DFT results

| compound | symmetry | case | theory | remark | result |
|---|---|---|---|---|---|
| 4H-CSi | - | Mg atom occupying a Si lattice site (MgSi), 4H polytype, charge -1, spin 1/2, on the quasi-cubic site of Si, about Cs symmetry, nucleus: C with 4 Si at 1.87 to 1.90 Å, 5.92 Å from the atom with the most spin, mean of 2 alike | DD-PBE0 on HSE06 geometries | - | ¹³C isotropic hyperfine parameter a_iso 1.96 MHz; ¹³C anisotropic hyperfine parameter b (A∥ = a + 2b) 2.97 MHz; atomic spin population (Voronoi partitioning) 0.025 electrons |
| Mo | Im-3m | Ta on Mo's site at the 1/2⟨111⟩ 71° mixed dislocation, Burgers vector 1/2⟨111⟩, line along ⟨111⟩, glide plane (110), one defect per 8.1 Å of line | PBEsol | - | Ta nearest-neighbour distance in bulk 2.73 Å; Löwdin partial charge of Ta in bulk material 0.04 e |
| breaking of the Si-O bond in a cluster model of SiO2, Si(OSiH3)2(OH)-OSiH3, on reaction with OH⁻ in the aqueous phase | - | 3 additional explicit water molecules, 1 M etchant, associative mechanism | B3LYP-D4/C-PCM | this method missed its lab check | Gibbs free energy increase at 25 °C between the two points that define the ωB97M-V barrier 83.9 kJ mol⁻¹ |
| amorphous SiO2 surface bearing 4.1 OH groups per nm² | - | reaction O-H* + HfI4 → O-HfI3* + HI at a full inhibitor layer of acetic acid (bound by AcOH + OH* → C2H3O2* + H2O; 3.4 per nm²), less one molecule per cell,, lateral cell area: 1.45 nm² | rev-vdW-DF2//r2SCAN+rVV10 | not checked against measurements; an unconfirmed saddle; one patch of a glass that a learned potential made; the slab has a lower form | ΔETS (vs. separated reactants) -0.62 eV; activation barrier from the adsorbed state 0.49 eV; TS energy on the inhibited surface relative to that on the uninhibited surface, each at its best site -0.03 eV |
| CCHCHCCCO/Rh(211) adsorption system | - | - | optB88-vdW//rev-vdW-DF2 | the same calculation in rev-vdW-DF2 missed its lab check | ΔEf (vs. CH4(g), H2O(g), H2(g)) 6.89 eV |
| amorphous MoO3 slab with a surface OH density of 4.1 per nm², modeling the native oxide on molybdenum | - | reaction O-[C6H11]* + MoO2Cl2 → O-MoOCl2(O[C6H11])* at a full inhibitor layer of 3-hexyne (bound by hexyne + H* → C6H11*; 2.7 per nm²), 1.46 nm² surface unit cell, gas-phase pressure of 10 Pa | transition-state theory on r2SCAN+rVV10 | not checked against measurements; one patch of a glass that a learned potential made; the product can fall back, so it assumes a further step that takes 1 s; with estimated vibrations | log10 of the site-normalized net reaction rate in s⁻¹ at 250 °C, with competing channels neglected -5.8; log10 of the site-normalized net reaction rate in s⁻¹ at 400 °C, with competing channels neglected -7.6; log10 of the site-normalized net reaction rate in s⁻¹ at 550 °C, with competing channels neglected -8.8 |
| Sc/Nb co-substituted ZrO2 (monoclinic, P21/c) with cation fractions of 3.12% and 3.12%, respectively | - | cell and ions relaxed to zero stress, single Zr30ScNbO64 SQS cell | r2SCAN+rVV10 | not checked against measurements | total energy relative to the ferroelectric orthorhombic phase (Pca21) -35.1 meV per formula unit |
| a-Al2O3 with F coverage of 7.2 nm⁻² | - | Al atom (bonded to 2 C, and to F of the surface) of intact adsorbed AlEt3, coverage = 0.90/nm2 | r2SCAN ΔSCF on r2SCAN+rVV10 geometries | not checked against measurements; one small patch, and a learned potential made the glass; the surface is metastable, as it has a lower form; partly dissociated, with a bond stretched by over 18%; a bond of the surface opens | binding-energy shift of the Al 2p3/2 photoelectron peak relative to the Al site with 3 Al–C bonds in the gas-phase AlEt3 precursor 1.46 eV; initial-state part of the Al 2p3/2 shift (relative to Al bonded to 3 C in gaseous AlEt3) 2.20 eV; final-state (screening) part of the Al 2p3/2 shift (relative to Al bonded to 3 C in gaseous AlEt3) -0.74 eV |
| amorphous 1:1:2 indium-gallium-zinc oxide | - | Ga atom (bonded to 4 O at 1.83 to 1.85 Å), undefected host, quenched structure no. 3 | LAK on r2SCAN geometries | such values missed their lab check; a learned potential made the glass | quadrupole interaction constant C_Q of the ⁷¹Ga nucleus 6.2 MHz |
| gaseous IrOF2⁺ | - | singlet, cation of: difluorooxoiridium | B2GP-PLYP-D3(BJ)//ωB97X-D3(BJ) | - | electronic energy of the triplet state with respect to the singlet state 0.58 eV |
| gaseous S(OH)(OiPr) | - | name: hydroxo(isopropoxo)sulfur | B2GP-PLYP-D3(BJ)//ωB97X-D3(BJ) | not checked against measurements | vertical ionization potential 8.67 eV; adiabatic IP 8.03 eV; AEA (anion rearranges) 1.28 eV; vertical detachment energy (VDE) of the structurally rearranged anion 2.02 eV |
| glassy Si2N2O | - | reaction Si-O + H2 → Si-H + H-O of one molecule with one Si-O bond, single typical site: bond length 1.6 Å, Si under attack with 3 O and 1 N neighbors, departing O with 2 Si neighbors and a bond angle of 145° | r2SCAN on r2SCAN+rVV10 geometries | barely checked against measurements; a learned potential made the glass; other bonds change too; probably about 0.2 eV too low, to judge by coupled cluster on molecules; the attacked bond doesn't fully break | energy of the activated complex relative to the free gas and the bare glass 3.05 eV; reaction barrier measured from the molecule's most stable state beside the bond 2.99 eV |
| gas-phase reaction Ni(CH2CHCH2)2 → NiH(CH2CHCH2) + CH2CCH2 | - | - | rev-vdW-DF2//PBE0-D3(BJ) | not checked against measurements | enthalpy of reaction at 298 K 296.9 kJ mol⁻¹ |
| loss of one I atom from adsorbed SiIN(CH3)2 to the surface, forming SiN(CH3)2* and I*, on Si-terminated WSi2(112) in the tetragonal phase | - | - | r2SCAN+rVV10//rev-vdW-DF2 | not checked against measurements | surface reaction energy ΔE, each adsorbate in its own cell -0.11 eV |
| missing O atom near the interface of Al2O3 on In0.5Ga0.5As(001) terminated by cations | - | 5.8 Å into the amorphous Al2O3 from interface 2, the lower cation-terminated (001) face of In0.5Ga0.5As against Al2O3, at a site bonded to 3 Al | HSE06 | one site in one model | spin-only total magnetic moment of the supercell, charge state 0 0.00 Bohr magnetons; shortest distance between Al atoms on opposite sides of the vacancy, charge state 0 2.69 Å |
| amorphous In-Ga oxide (In:Ga = 2:1) | - | O atom (bonded to 4 In; 3.23 Å from the defect) at interstitial H (charge -1; as H on metal; nearest metals In at 1.9 Å, In at 1.9 Å, Ga at 2.5 Å, Ga at 2.6 Å and In at 3.2 Å) | r2SCAN | not checked against measurements; a learned potential made the glass; usually not the lowest form at this charge; includes a lasting rearrangement of the glass; without the cell's charged background, about 0.2 eV higher per unit of positive charge; with the core hole its sign may differ | O 1s binding energy shift in the initial-state approximation, relative to the O mean in the pristine film 0.03 eV; defect-induced initial-state shift in the O 1s binding energy of the same atom -0.02 eV |
| V_O+H complex in a-InZnO with In:Zn = 1:5 | - | mean over sites, EF = E_CBM, vs. ½O2 and ½H2 | HSE06 (relaxed in HSE06) | a learned potential made the glass; not checked against measurements; some of its traps are shallow in r2SCAN, and may ionise in a larger cell | energy of formation for charge state -1 4.47 eV |
| amorphous 2:3:1 indium-gallium-zinc oxide | - | Ga atom (bonded to 4 O; 3.38 Å from the defect) at an O vacancy holding two H (charge 0; as two H on metals; the missing O was bonded to 2 In, 1 Ga and 1 Zn; nearest metals In at 1.8 Å, Ga at 2.1 Å, Zn at 2.4 Å, In at 2.4 Å and In at 3.4 Å) | r2SCAN | such values missed their lab check; a learned potential made the glass | quadrupole interaction constant C_Q of the ⁷¹Ga nucleus 12.9 MHz; ηQ 0.31 |
| single F-for-O substitution in an amorphous oxide with cation composition In:Ga:Zn = 2:1:2 | - | O site originally coordinated by Ga (1.90 Å) and two In (2.04, 2.11 Å), EF at the CBM, referenced to ½F2 and ½O2 | DD-PBE0 | a learned potential made the glass; not checked against measurements; one site in one model | energy of formation for charge state +1 -0.91 eV; energy of formation for charge state -1 -0.06 eV |
| gaseous TiCl4(NH3) | - | - | PBE0-D3(BJ) | - | shortest Ti–Cl bond distance between the central atom and a ligand 2.197 Å; longest titanium-chlorine distance from centre to ligand 2.211 Å; Ti-L bond length (L bound through N) 2.273 Å; q_IAO of the central Ti 1.22 e; Bader partial charge on the Ti centre 2.12 e |
| amorphous 4:2:3 indium-gallium-zinc oxide | - | O atom (bonded to 2 In, 1 Ga and 1 Zn; 2.81 Å from the defect) at an O vacancy holding one H (charge -1; as H on metal; the missing O was bonded to 3 In; nearest metals In at 1.7 Å, In at 2.1 Å, In at 2.3 Å, Ga at 3.0 Å and Zn at 3.1 Å) | r2SCAN | not checked against measurements; a learned potential made the glass; it may ionize in a larger cell; metals trap two of the electrons, and in HSE06 such forms are almost never as stable as charge +1; without the cell's charged background, about 0.2 eV higher per unit of positive charge; with the core hole its sign may differ | O 1s binding energy shift in the initial-state approximation, relative to the O mean in the pristine film 0.01 eV; defect-induced initial-state shift in the O 1s binding energy of the same atom 0.12 eV |
| bond-breaking step that turns adsorbed RhCl(PF3) into adsorbed Rh(PF3) plus chlorine adatom on Al/Rh-terminated RhAl(110) | - | - | harmonic transition-state theory on RPBE//rev-vdW-DF2 | the saddle has no imaginary mode on a rigid slab | log10 of the forward rate constant in s⁻¹ at 200 °C 9.2; log10 of the forward rate constant in s⁻¹ at 300 °C 9.8; log10 of the forward rate constant in s⁻¹ at 400 °C 10.2; log10 of the backward rate constant in site⁻¹ s⁻¹ at 300 °C and unit coverages 10.7 |
| Si substituting for Al at the coincidence interface of NiAl(110) with Si-terminated 3C-SiC(111) | - | one solute atom per 1.16 nm², matched at 10:14 surface cells, rotated by 10.9°, SiC strained by 1.4% and -0.6% | PBEsol | the same calculation in r2SCAN missed its lab check; an idealized interface, with no sites tried inside the SiC | Rice-Wang change in work of separation per solute atom, solute on the NiAl fracture surface (negative if embrittling) 0.22 eV |
| low-density amorphous InGaZnO4 (4.75 g/cm³) | - | Zn atom (bonded to 4 O at 1.93 to 2.17 Å), undefected host, quenched structure no. 1 | LAK on r2SCAN geometries | such values missed their lab check; a learned potential made the glass | ⁶⁷Zn quadrupolar coupling constant C_Q 48.9 MHz |
| amorphous In-Ga-Zn oxide (In:Ga:Zn = 1:3:6) | - | O atom (bonded to 1 Ga and 3 Zn; 2.88 Å from the defect) at an O vacancy holding one H (charge +1; as H on metal; the missing O was bonded to 1 Ga and 2 Zn; nearest metals Ga at 1.8 Å, Zn at 1.9 Å, Zn at 2.3 Å, Zn at 2.6 Å and Ga at 3.3 Å) | LAK on r2SCAN geometries | such values missed their lab check; a learned potential made the glass | ¹⁷O QCC (C_Q) -2.21 MHz |
| bare C54-phase TiSi2(001) | - | F atom (bonded to H, and to Ti of the surface) of intact adsorbed HF, coverage = 0.64/nm2 | r2SCAN+rVV10 | the thin slab distorts; the surface is metastable, as it has a lower form | bonded F–H distance 0.98 Å; r(F_ads–Ti_surf) 2.20 Å; height relative to the topmost heavy atom of the surface before adsorption 2.2 Å |
| ferroelectric LiNbO3 | R3c, #161 | Hf atom occupying a Li lattice site (HfLi) | DD-RSH-CAM | - | zero-phonon energy for hole capture at a centre of charge +2 4.97 eV; reorganization energy for hole capture by the q = +2 defect 0.76 eV; average vibrational quantum for hole capture by a center of charge +2 96 meV; Huang–Rhys factor S (lower bound, hole capture, q = +2) 7.9; classical barrier for nonradiative hole capture in charge state +2 5.80 eV; PL band maximum ħω_max for radiative capture of a VBM hole in charge state +2 4.21 eV |
| a-In-Zn-O (cation ratio In:Zn = 1:2) | - | O atom (bonded to 4 Zn at 1.96 to 2.05 Å), undefected host, quenched structure no. 1 | HSE06 on r2SCAN geometries | such values missed their lab check; a learned potential made the glass | ¹⁷O QCC (C_Q) 2.02 MHz |
| gas-phase dissociative ionization e⁻ + nHexNH2 → CH3CH2CH2CH2CH2⁺ (rearranged) + CH2NH2 + 2 e⁻ | - | parent molecule: hexylamine | PBE0-D3(BJ)//ωB97X-D3(BJ) | - | thermochemical onset at 0 K 10.20 eV |
| wurtzite-structure GaN containing 25 at.% zinc and 12.5 at.% niobium relative to total cations | - | cell and ions relaxed to zero stress, single Ga30Zn12Nb6N48 SQS cell | r2SCAN+rVV10 | - | cell volume normalised by the number of cation sites 23.61 Å3; axial ratio c/a 1.614; average internal cell parameter u, in units of c 0.3785 |
| polar orthorhombic (Pca21) HfO2 with Y on 12.5% of the cation sites and compensating vacancies on 3.12% of the O sites, with the dopants filling adjacent cation planes in turn, normal to the polar phase's c axis | - | stress-free, Hf28Y4O62 cell, single domain, axis 1 the long one and 3 along the polarization as counted from fluorite | LDA | not checked against measurements; a more distorted form of the stress-free polar phase is lower | stiffness tensor element c44 84 GPa; stiffness tensor element c55 84 GPa; stiffness tensor element c66 113 GPa |
| amorphous HfO2 surface bearing 6.7 OH groups per nm² | - | reaction OH* + triazole → C2H2N3* + H2O (triazole = 1,2,4-triazole), 1.19 nm² surface unit cell, gas-phase pressure of 10 Pa | transition-state theory on optB88-vdW//r2SCAN+rVV10 | not checked against measurements; one patch of a glass that a learned potential made | Arrhenius activation energy for desorption of the gaseous product at 250 °C 0.59 eV; log10(k_des/s⁻¹) of the gaseous product at 250 °C 11.5 |